DFT results

| compound | space group | theory | remark | result | experiment |
|---|---|---|---|---|---|
| CaIr2P2(0001) [P3221]/BP(111)B [F-43m] | - | r2SCAN+rVV10 | - | ideal work of separation (W_sep) 2.42 J m⁻²; shortest nearest-neighbor distance across the interface 2.21 Å; interface dipole Δ -1.31 eV | - |
| NiSi3P4(102) [I-42m]/HfO2(100) [P42/nmc] | - | r2SCAN+rVV10 | - | ideal work of separation (W_sep) 1.55 J m⁻²; shortest nearest-neighbor distance across the interface 1.67 Å; interface dipole Δ 3.15 eV | - |
| Li(110) [Im-3m]/Zn(0001) [P63/mmc] | - | r2SCAN+rVV10 | - | ideal work of separation (W_sep) 1.36 J m⁻²; shortest nearest-neighbor distance across the interface 2.56 Å; V_CPD -0.930 eV | - |
| Ca/AlP(001) interface | - | r2SCAN meta-GGA | - | interface energy -1.77 J m⁻² | - |
| Hf(0001) [P63/mmc]/BN(0001) [P63/mmc] interface, lattice match 2 | - | r2SCAN+rVV10 with HSE06 band edges | this method failed a lab check: a barrier's change between two metals on one substrate | n-type Schottky barrier 2.06 eV; p-type Schottky barrier 3.46 eV | - |
| Re(10-11) [P63/mmc]/AlGa3N4(010) [Cm] [wurtzite (11-20)] | - | r2SCAN+rVV10 | this method failed a lab check: work of separation | ideal work of separation (W_sep) 3.18 J m⁻² | - |
| Fm-3m NbN(100) on Fm-3m SrPo(100) | - | r2SCAN+rVV10 | this method failed a lab check: work of separation | ideal work of separation (W_sep) 0.657 J m⁻² | - |
| SrPd2(111) [Fd-3m]/MoO2(010) [P21/c] | - | r2SCAN+rVV10 | - | ideal work of separation (W_sep) 1.85 J m⁻²; shortest nearest-neighbor distance across the interface 2.11 Å; V_CPD -3.25 eV | - |
| KH(100) [Fm-3m]/Si(100) [Fd-3m], lattice match 3 | - | r2SCAN+rVV10 | - | shortest nearest-neighbor distance across the interface 1.53 Å; interface dipole Δ -1.98 eV | - |
| R3m NiS(02-21) on P21/c XeF3(10-1) | - | r2SCAN+rVV10 | this method failed a lab check: work of separation | ideal work of separation (W_sep) 1.03 J m⁻² | - |
| R-3 MgPSe3(0001) on Fd-3m Ge(111) | - | r2SCAN+rVV10 | - | ideal work of separation (W_sep) 0.322 J m⁻²; shortest nearest-neighbor distance across the interface 3.15 Å; interface dipole Δ -0.330 eV | - |
| P4/mmm MnPt(001) on P-43m Cu3NbS4(100) | - | r2SCAN+rVV10 with HSE06 band edges | this method failed a lab check: a barrier's change between two metals on one substrate | n-type Schottky barrier 0.863 eV; p-type Schottky barrier 1.72 eV | - |
| Cs2PbCl6(110) [Fm-3m]/ZnS(110) [F-43m] | - | r2SCAN+rVV10 | - | ideal work of separation (W_sep) 0.314 J m⁻²; shortest nearest-neighbor distance across the interface 2.48 Å; interface dipole Δ -0.447 eV | - |
| film of Sb3Pt on amorphous Al2O3 | - | r2SCAN meta-GGA | a learned potential made the glass; this method failed a lab check: effective work function on HfO₂ | EWF 4.70 eV | - |
| Hf4C3N | R-3m, #166 | r2SCAN meta-GGA | - | average volume per atom 12.3 Å3/atom | - |
| WSe2(0001) [P63/mmc]/SnO2(101) [P42/mnm] interface | - | r2SCAN+rVV10 with HSE06 band edges | - | valence-band edge of WSe2 above that of SnO2 2.95 eV; conduction-band edge of WSe2 above that of SnO2 1.51 eV | - |
| junction between AlAs and GaAs (substrate: Al0.9375Ga0.0625As(001)) | - | HSE06 + spin-orbit coupling | - | conduction-band edge of GaAs above that of AlAs -0.118 eV; valence-band edge of AlAs above that of GaAs -0.603 eV; calculated band gap Eg of AlAs 1.99 eV; calculated band gap Eg of GaAs 1.27 eV | the interface of AlAs with GaAs: valence band offset = 0.4 eV (in size, (110) face, GaAs grown on AlAs, approximate, XPS); the interface of GaAs with AlAs: conduction band offset = 0.29 eV (AlAs's edge is the higher, 300 K) |
| BP(110) [F-43m]/HgCdTe2(112) [P-4m2] [zincblende (110)] interface, lattice match 3 | - | r2SCAN+rVV10 with HSE06 band edges | - | valence-band edge of BP above that of HgCdTe2 -0.198 eV; conduction-band edge of BP above that of HgCdTe2 1.32 eV | - |
| Be(0001) [P63/mmc]/SnO2(100) [P42/mnm] | - | r2SCAN+rVV10 | - | shortest nearest-neighbor distance across the interface 1.52 Å; interface dipole Δ -0.435 eV | - |
| Pnma MoO3(100) on Amm2 SrNb6O16(010) | - | r2SCAN+rVV10 | - | ideal work of separation (W_sep) 0.343 J m⁻²; shortest nearest-neighbor distance across the interface 2.36 Å; interface dipole Δ -0.680 eV | - |
| Cu2CdSnTe4(101) [I-42m]/SnO2(110) [P42/mnm] interface | - | r2SCAN+rVV10 with HSE06 band edges | - | valence-band edge of Cu2CdSnTe4 above that of SnO2 2.89 eV; conduction-band edge of Cu2CdSnTe4 above that of SnO2 0.548 eV | - |
| Ca(100) [Fm-3m]/ThOS(001) [P4/nmm] interface | - | r2SCAN+rVV10 with HSE06 band edges | this method failed a lab check: a barrier's change between two metals on one substrate | n-type Schottky barrier -0.497 eV; p-type Schottky barrier 2.34 eV | - |
| MoO2(10-1) [P21/c]/AlN(11-20) [P63mc] | - | r2SCAN+rVV10 | this method failed a lab check: work of separation | ideal work of separation (W_sep) 2.05 J m⁻² | - |
| Ag2SeO4(001) [Fddd]/WSe2(0001) [P63/mmc] interface | - | r2SCAN+rVV10 with HSE06 band edges | - | valence-band edge of Ag2SeO4 above that of WSe2 -1.92 eV; conduction-band edge of Ag2SeO4 above that of WSe2 -1.30 eV | - |
| PdHg(101) [P4/mmm]/TeO2(101) [P41212] | - | r2SCAN+rVV10 | this method failed a lab check: work of separation | ideal work of separation (W_sep) 0.600 J m⁻² | - |
| Imm2 Cu2GeTe3(010) on Pmmn CuTe(001) | - | r2SCAN+rVV10 | - | ideal work of separation (W_sep) 0.235 J m⁻²; shortest nearest-neighbor distance across the interface 3.44 Å; V_CPD 0.0691 eV | - |
| PbTiO3(100) [P4mm]/HgCdTe2(100) [P-4m2] [zincblende (110)] interface | - | r2SCAN+rVV10 with HSE06 band edges | - | valence-band edge of PbTiO3 above that of HgCdTe2 -1.57 eV; conduction-band edge of PbTiO3 above that of HgCdTe2 0.853 eV | - |
| Mg2V2O7(001) [P-1]/LiI(110) [Fm-3m] | - | r2SCAN+rVV10 | - | ideal work of separation (W_sep) 0.415 J m⁻²; shortest nearest-neighbor distance across the interface 1.92 Å; interface dipole Δ -0.792 eV | - |
| CaMg2Bi2(0001) [P-3m1]/MoSe2(0001) [P63/mmc] | - | r2SCAN+rVV10 | - | ideal work of separation (W_sep) 0.395 J m⁻²; shortest nearest-neighbor distance across the interface 2.88 Å; interface dipole Δ -0.192 eV | - |
| Gd2Ti2O7(100) [Fd-3m]/BN(100) [F-43m] interface | - | r2SCAN+rVV10 with HSE06 band edges | 4f levels left out | valence-band edge of Gd2Ti2O7 above that of BN -2.77 eV; conduction-band edge of Gd2Ti2O7 above that of BN -4.07 eV | - |
| ZnSe(110) [F-43m]/ZnAl2O4(110) [Fd-3m] | - | r2SCAN+rVV10 | - | ideal work of separation (W_sep) 1.02 J m⁻²; shortest nearest-neighbor distance across the interface 1.96 Å; interface dipole Δ 0.261 eV | - |
| interface between Pb(111) and rock salt-type TiN(110) | - | r2SCAN+rVV10 | - | separation work 1.65 J m⁻²; work of adhesion (limited to the metal's work of cohesion) 0.931 J m⁻²; Young's contact angle 0 deg; interface distance d_int 2.44 Å | - |